Computed values

With SCAN, we obtain for Ga1 O7 V1 Y2 [Cm, monoclinic] (remark: doubtful: it includes the strain energy of another functional's geometry) an E_f of -3.15 eV/atom.
With LDA, we obtain for Co2 F1 P1 [R-3m, rhombohedral] (remark: doubtful: it includes the strain energy of another functional's geometry) an E_f of -0.69 eV/atom.
With LDA, we obtain for C4 Ge2 Si5 Sn1 [P3m1, trigonal] (remark: doubtful: it includes the strain energy of another functional's geometry) an E_f of 0.34 eV/atom.
Calculations on Al1 O3 Y1 [R3m, rhombohedral] with PBE+D3(BJ) yield an E_f of -2.71 eV/atom. When Al1 O3 Y1 (perovskite, Pnma) is measured, the formation enthalpy is -3.7589 eV/atom (298 K).
With GGA-PBE, we obtain for Co3 Mo1 Pt3 Ti1 [P-4m2, tetragonal] (remark: doubtful: it includes the strain energy of another functional's geometry) an E_f of -0.29 eV/atom.
Calculations on S4 W1 Zr1 [Pc, monoclinic] with PET-MAD-S 1.6 (machine-learned potential) yield an E_f of -1.01 eV/atom.
Calculations on Hg1 Pb1 Te2 [R-3m, rhombohedral] with PET-MAD-S 1.6 (machine-learned potential) yield an E_f of -0.28 eV/atom.
Calculations on Ge1 N2 Zn1 [R3m, rhombohedral] with PBE+D3(BJ) (remark: doubtful: it includes the strain energy of another functional's geometry) yield an E_f of -0.08 eV/atom.
Calculations on Ni7Ge2Si2 [P3m1] with WC (remark: doubtful: it includes the strain energy of another functional's geometry) yield an E_f of -0.38 eV/atom.
With SevenNet-0 (machine-learned potential), we obtain for In3 Mg1 [Cmmm, orthorhombic] (remark: doubtful: it relaxed to a cell whose proportions differ from the given one's by over 8%) an E_f of -0.03 eV/atom.
With GGA-PBEsol, we obtain for Nb1 O5 Ta1 [P2/m, monoclinic] an E_f of -2.77 eV/atom.
With GGA-PBEsol, we obtain for Co1 Cr1 Fe1 Ni1 [Pmm2, orthorhombic] an E_f of 0.01 eV/atom.
With r²SCAN, we obtain for Sc2InAlO6 [R3] (remark: doubtful: it includes the strain energy of another functional's geometry) an E_f of -3.13 eV/atom.
Calculations on HfSiC2 [P3m1] with SevenNet-l3i5 (machine-learned potential) yield an E_f of -0.11 eV/atom.
Calculations on N1 Ti1 with MS2 (remark: doubtful: it includes the strain energy of another functional's geometry) yield an E_f of -1.82 eV/atom. Experimentally, it has a formation enthalpy of -338 kJ/mol (cubic, 298 K).
With revTPSS, we obtain for Al1 B2 N2 P1 [P3m1, trigonal] (remark: doubtful: it includes the strain energy of another functional's geometry) an E_f of -0.62 eV/atom.
Calculations on Au1 Bi1 Te2 [R3m, rhombohedral] with r²SCAN (remark: doubtful: it includes the strain energy of another functional's geometry) yield an E_f of 0.05 eV/atom.
Calculations on Cu1 F8 Sb1 Sn2 [P4mm, tetragonal] with SCAN (remark: doubtful: it includes the strain energy of another functional's geometry) yield an E_f of -2.03 eV/atom.
Calculations on Ag1 Au2 Sn1 [R3m, rhombohedral] with GGA-PBEsol yield an E_f of -0.05 eV/atom.
With MACE-MPA-0 (machine-learned potential), we obtain for Fe5Co3Pt2 [P4/mmm] an E_f of -0.10 eV/atom.
Calculations on Al1 Ge2 S5 Sb1 [P3m1, trigonal] with LDA yield an E_f of -0.56 eV/atom.
With PET-OMat-S (machine-learned potential), we obtain for WC-type VN an E_f of -1.23 eV/atom. In the lab, VN (B1, Fm-3m) shows a formation enthalpy of -217.3 kJ/mol.
Calculations on a sheet of TiVTe4 with GGA-PBEsol yield an E_f of -0.47 eV/atom.
Calculations on Pd2AgRu [Fm-3m] with PET-OMat-S (machine-learned potential) yield an E_f of 0.34 eV/atom.